Formula; Space group; System; Theory; Result
cubic Sc3Pd4Ge; #229; -; r²SCAN; "crystal density 7.69 g cm⁻³; decomposition energy (negative if stable) 208 meV atom⁻¹; cohesive energy 4.78 eV atom⁻¹; density of states at the Fermi level 0.62 per eV per atom"
tetragonal ordered Sr0.2Ca0.8O; #87; -; r²SCAN; "crystal density 3.76 g cm⁻³; decomposition energy (negative if stable) 24 meV atom⁻¹; cohesive energy 5.58 eV atom⁻¹"
tetragonal Sr2ZnAsN; #123; -; r²SCAN; "crystal density 5.03 g cm⁻³; decomposition energy (negative if stable) 161 meV atom⁻¹; cohesive energy 3.38 eV atom⁻¹; density of states at the Fermi level 0.16 per eV per atom"
vacancy-ordered double perovskite rubidium hexaiodoplatinate; -; -; vdW-DF-cx; "crystal density 5.41 g cm⁻³; decomposition energy (negative if stable) -48 meV atom⁻¹"
tetragonal InAl2Sb3; #115; -; r2SCAN+rVV10; "crystal density 4.78 g cm⁻³; decomposition energy (negative if stable) 9 meV atom⁻¹; cohesive energy 3.30 eV atom⁻¹"
tetragonal WO(CO4); #85; spin-paired calculation; r2SCAN+U+rVV10; crystal density 6.67 g cm⁻³
orthorhombic LiCd2InSe2S2; #26; -; r2SCAN+rVV10; "crystal density 4.65 g cm⁻³; decomposition energy (negative if stable) 26 meV atom⁻¹; cohesive energy 3.21 eV atom⁻¹"
tetragonal Bi2TeO6; #136; -; r²SCAN; "crystal density 7.98 g cm⁻³; decomposition energy (negative if stable) 86 meV atom⁻¹; cohesive energy 3.83 eV atom⁻¹"
monoclinic Sr2CaCrO6; #14; -; r2SCAN+U; crystal density 4.65 g cm⁻³
orthorhombic Li2CdS2; #33; -; r2SCAN+rVV10; "crystal density 3.38 g cm⁻³; cohesive energy 3.28 eV atom⁻¹"
cubic BeThO3; #221; -; r²SCAN; "crystal density 9.94 g cm⁻³; decomposition energy (negative if stable) 395 meV atom⁻¹; cohesive energy 6.96 eV atom⁻¹"
Na7O2(PO4); Cc; -; GGA-PBEsol; crystal density 2.44 g cm⁻³
tetragonal Zn7AlGe7SbAs16; #81; spin-paired calculation; HSE; crystal density 5.11 g cm⁻³
tetragonal BaWS4; #142; -; r²SCAN; "crystal density 3.93 g cm⁻³; decomposition energy (negative if stable) -8 meV atom⁻¹; cohesive energy 4.93 eV atom⁻¹"
monoclinic Ca3Dy2O6; #12; -; r²SCAN; "crystal density 5.44 g cm⁻³; decomposition energy (negative if stable) 94 meV atom⁻¹"
monoclinic Ca3Sc8ThO16; #6; -; r²SCAN; "crystal density 4.80 g cm⁻³; decomposition energy (negative if stable) 61 meV atom⁻¹; cohesive energy 6.82 eV atom⁻¹; density of states at the Fermi level 0.14 per eV per atom"
BaOs2P2; I4/mmm; -; r²SCAN; "crystal density 9.55 g cm⁻³; decomposition energy (negative if stable) -132 meV atom⁻¹; cohesive energy 5.82 eV atom⁻¹; density of states at the Fermi level 0.34 per eV per atom"
VO(HCO2)2; P4212; -; r2SCAN+U+rVV10; "crystal density 2.08 g cm⁻³; decomposition energy (negative if stable) 140 meV atom⁻¹"
triclinic Ca4Ni4CrO3(PO4)(P2O7)3; #1; -; r2SCAN+U; "crystal density 3.64 g cm⁻³; decomposition energy (negative if stable) 33 meV atom⁻¹"
tetragonal Sc3Cu5; #123; -; GGA-PBEsol; "crystal density 6.24 g cm⁻³; decomposition energy (negative if stable) 15 meV atom⁻¹; density of states at the Fermi level 0.63 per eV per atom"
LiTa6Nb12C15S6; P31m; -; r²SCAN; "crystal density 8.26 g cm⁻³; cohesive energy 7.29 eV atom⁻¹; density of states at the Fermi level 0.151 per eV per atom"
Na2Y14RhO14I14Br5; P-1; -; r²SCAN; "crystal density 4.84 g cm⁻³; decomposition energy (negative if stable) 77 meV atom⁻¹; cohesive energy 5.25 eV atom⁻¹"
Li2HgSiO4; Pmn21; -; r²SCAN; "crystal density 5.70 g cm⁻³; decomposition energy (negative if stable) 13 meV atom⁻¹; cohesive energy 4.59 eV atom⁻¹"
cubic Ho5Th3Os2Al2; #216; -; r²SCAN; "crystal density 10.55 g cm⁻³; density of states at the Fermi level 0.847 per eV per atom"
cubic K6Mo2O9; #225; -; r²SCAN; "crystal density 2.71 g cm⁻³; decomposition energy (negative if stable) 46 meV atom⁻¹; cohesive energy 4.56 eV atom⁻¹"
trigonal Tl12Ru12O41; #156; -; r²SCAN; "crystal density 8.93 g cm⁻³; decomposition energy (negative if stable) 1 meV atom⁻¹; cohesive energy 4.39 eV atom⁻¹; density of states at the Fermi level 0.22 per eV per atom"
orthorhombic Mn2AlO6; #60; -; r²SCAN; "crystal density 4.81 g cm⁻³; decomposition energy (negative if stable) 85 meV atom⁻¹; cohesive energy 5.19 eV atom⁻¹; density of states at the Fermi level 0.33 per eV per atom"
cubic GdLu3O6; #206; -; r²SCAN; "crystal density 9.01 g cm⁻³; decomposition energy (negative if stable) 10 meV atom⁻¹; cohesive energy 7.22 eV atom⁻¹"
monoclinic Cs2Sc3O2N2; #11; -; r2SCAN+rVV10; "crystal density 2.85 g cm⁻³; cohesive energy 5.56 eV atom⁻¹"
trigonal ScPo2; #164; -; vdW-DF-cx; "crystal density 8.24 g cm⁻³; decomposition energy (negative if stable) 80 meV atom⁻¹; density of states at the Fermi level 0.55 per eV per atom"
LiMg2Hf2TaN6; Fddd; -; r²SCAN; "crystal density 8.67 g cm⁻³; cohesive energy 6.07 eV atom⁻¹"
cubic ThPd6Sn; #225; -; r²SCAN; "crystal density 11.94 g cm⁻³; decomposition energy (negative if stable) 15 meV atom⁻¹; cohesive energy 4.92 eV atom⁻¹; density of states at the Fermi level 0.30 per eV per atom"